Calculated properties

| Crystal | Case | Method | Remark | Quadrupolar coupling C_Q(²H) [MHz] | Electric field gradient asymmetry parameter |
|---|---|---|---|---|---|
| amorphous InGaZnO4 of low density (5.53 g/cm³) | H atom (of a hydroxyl; nearest O at 0.981 and 1.88 Å; its O has In at 2.08 Å (which has 4 O), In at 2.15 Å (5 O)) at an O vacancy holding two H (charge +2; as one H on metal and a hydroxyl; the missing O was bonded to 4 In; nearest metals In at 2.3 Å, In at 2.3 Å, In at 2.3 Å, In at 2.6 Å and Ga at 3.6 Å) | HSE06 on r²SCAN geometries | such values missed their lab check, which had only other elements; a learned potential made the glass | 0.248 | 0.06 |